Calculated properties

When a Ga atom (bonded to 4 O; 2.91 Å from the defect) at an O vacancy holding two H (charge 0; as two H on metals; the missing O was bonded to 2 In and 1 Ga; nearest metals Ga at 2.0 Å, In at 2.0 Å, In at 2.2 Å, Ga at 3.2 Å and Ga at 3.4 Å) in amorphous In-Ga-Zn-O (In:Ga:Zn = 3:2:1) is calculated with r2SCAN meta-GGA (remark: not checked against measurements; a learned potential made the glass; with the core hole its sign may differ), the initial-state contribution to the Ga 1s binding energy shift from the average over Ga atoms in the defect-free film is -0.30 eV and the initial-state ΔBE(Ga 1s) vs. the same atom without the defect is -0.20 eV.
We ran r2SCAN meta-GGA on a Ga atom (bonded to 5 O; 3.61 Å from the defect) at an O vacancy holding one H (charge -1; as H on metal; the missing O was bonded to 2 In and 2 Ga; nearest metals Ga at 1.9 Å, In at 2.1 Å, In at 2.2 Å, Ga at 2.3 Å and Ga at 3.6 Å) in amorphous indium gallium oxide with an atomic In:Ga ratio of 1:1 (remark: not checked against measurements; a learned potential made the glass; metals trap two of the electrons, and in HSE06 such forms are almost never as stable as charge +1; without the cell's charged background, about 0.2 eV higher per unit of positive charge; with the core hole its sign may differ) and found that its initial-state contribution to the Ga 1s binding energy shift from the average over Ga atoms in the defect-free film is 0.22 eV and its initial-state ΔBE(Ga 1s) vs. the same atom without the defect is 0.07 eV.
When a Ga atom (bonded to 4 O; 3.43 Å from the defect) at interstitial H (charge -1; as H on metal; nearest metals Ga at 1.6 Å, Zn at 1.9 Å, Zn at 3.1 Å, In at 3.2 Å and In at 3.3 Å) in amorphous In-Ga-Zn-O (In:Ga:Zn = 2:1:3) is calculated with r2SCAN meta-GGA (remark: not checked against measurements; a learned potential made the glass; usually not the lowest form at this charge; includes a lasting rearrangement of the glass; without the cell's charged background, about 0.2 eV higher per unit of positive charge; with the core hole its sign may differ), the initial-state contribution to the Ga 1s binding energy shift from the average over Ga atoms in the defect-free film is -0.06 eV and the initial-state ΔBE(Ga 1s) vs. the same atom without the defect is 0.11 eV.
We ran r2SCAN meta-GGA on a Ga atom (with a share of the trapped electrons; neighbours O at 1.92, 1.94 and 1.97 Å; nearest metal Zn at 2.41 Å; 1.82 Å from the defect) at an O vacancy holding one H (charge -1; as H on metal; the missing O was bonded to 1 In, 1 Ga and 1 Zn; nearest metals Ga at 1.8 Å, Zn at 1.9 Å, Zn at 2.5 Å, In at 2.7 Å and Ga at 3.6 Å) in amorphous In-Ga-Zn-O (In:Ga:Zn = 2:1:2) (remark: not checked against measurements; a learned potential made the glass; it may ionize in a larger cell; metals trap two of the electrons, and in HSE06 such forms are almost never as stable as charge +1; without the cell's charged background, about 0.2 eV higher per unit of positive charge; with the core hole its sign may differ) and found that its initial-state contribution to the Ga 1s binding energy shift from the average over Ga atoms in the defect-free film is -0.25 eV and its initial-state ΔBE(Ga 1s) vs. the same atom without the defect is -0.36 eV.